Within r2SCAN meta-GGA, Mg₈RhPd₂ intermetallic (space group Immm) is found to have a wavelength (dip in reflectance) of 480 nm and a reflectance (dip in reflectance) of 53 %.